trigonal Ge$_{6}$Si$_{5}$C (P3m1), ε$_{biax}$ = -1.6% in the (11$\bar{2}$0) plane by GFN1-xTB (tight binding) → density of states within about 0.4 eV of the Fermi energy 0.150 states/eV per atom